When tetragonal (P42/nmc) Hf0.5Zr0.5O2 with Ca on 3.12% of the cation sites, compensating vacancies on 1.56% of the O sites and uncompensated vacancies on 1.56% of the O sites (stress-free, one quasi-random Zr16Hf15CaO62 cell) is calculated with DFT-LDA (remark: not checked against measurements), the mean optical permittivity is 5.62.
When monoclinic (P21/c) ZrO2 with Pr on 12.5% of the cation sites and compensating vacancies on 3.12% of the O sites (stress-free, one quasi-random Zr28Pr4O62 cell) is calculated with HSE06 hybrid DFT (remark: not checked against measurements), the mean optical permittivity is 4.41.